IrY₂ (Pnma, orthorhombic)
functional: r2SCAN
remark: the crystal is unstable
energy cost of releasing solid yttrium: 0 eV per Y atom